DFT results

Task: estimate the PBEsol result for the (11-20) surface of Ru3Ir [P-6m2] (6.7 Å film).
Answer: vacuum work function 4.6 eV